DFT results

With DFT (PBEsol), we obtain for Sc2Pd8Zn2InGa3 [Immm] a formation energy of -0.71 eV per atom.
Calculations on La3P2 [R-3m, no. 166] with SCAN+rVV10 (remark: doubtful: it includes the strain energy of another functional's geometry) yield a formation energy of -1.38 eV per atom.
With HSE06+D3(BJ), we obtain for YPSe4 [P-1, no. 2] (remark: doubtful: it includes the strain energy of another functional's geometry) a formation energy of -0.99 eV per atom.
Calculations on Zr2Ti2N3 [C2/m, no. 12] with r2SCAN+SOC (remark: doubtful: it includes the strain energy of another functional's geometry) yield a formation energy of -1.77 eV per atom.
With DFT (PBEsol), we obtain for Si2C [I41/amd] a formation energy of 0.17 eV per atom.
Calculations on VRu8 [I4/mmm, no. 139] with hybrid DFT (HSE06) (remark: doubtful: it includes the strain energy of another functional's geometry) yield a formation energy of 0.07 eV per atom.
With PET-OMat-S (machine-learned potential), we obtain for Sc4SnBiN2 [P-6m2, no. 187] a formation energy of -1.24 eV per atom.
With rev-vdW-DF2, we obtain for CuSnO3 [Pmma, no. 51] a formation energy of -1.17 eV per atom.
Calculations on Ir2CuO6 [P42/mnm, no. 136] with DFT (r2SCAN) yield a formation energy of -0.82 eV per atom.
Calculations on TaNi2Al3 [P4/mmm, no. 123] with PET-OMat-S (machine-learned potential) yield a formation energy of -0.53 eV per atom.
With MACE-MPA-0 (machine-learned potential), we obtain for Ta2Nb5N7 [P-6m2, no. 187] a formation energy of -1.09 eV per atom.
Calculations on a free-standing 2D crystal of Hf2TiTe6 [R-3, no. 148] (1L) with r2SCAN+D3(BJ)-ATM+SOC (remark: doubtful: it includes the strain energy of another functional's geometry) yield a formation energy of -0.84 eV per atom.